Computed values

Formula & Symmetry & Functional & Effective mass of electrons [mₑ] \\
\hline
C6H5AgN2O2S & P212121 & r²SCAN+rVV10 & 6.50 \\
Bi$_2$NdS$_6$Tl$_3$ & C2/m & r²SCAN+rVV10 & 0.26 \\